formula, symmetry, case, theory, result
CmPd3, Pm-3m, -, HSE06, cell volume per atom 18 A^3/atom
Al3Hf2Ru, P6_3/mmc, -, PET-OMat-S (machine-learned potential), frequency of the lowest Γ-point optical mode (negative values denote imaginary frequencies) 77.71 cm-1
Ag3Li, Pm-3m, -, PBEsol, incompressibility 86 GPa
AgPO3 (silver metaphosphate), R-3, -, r2SCAN, theoretical lowest direct bandgap 1.621 eV
AlB4Mn2Mo, Pmmm, -, rSCAN, net magnetic moment μ 0.5 μB per atom
Al3C2Hf2Ti, P3m1, -, PBEsol, cell volume per atom 15 A^3/atom
CsScMnI6, P312, +3% biaxial strain in the (0001) plane, LDA, net magnetic moment μ 0.6 μB per atom
BaCaBiBr, R-3m, -3% uniaxial strain along [1-100], r2SCAN, cell volume per atom 40 A^3/atom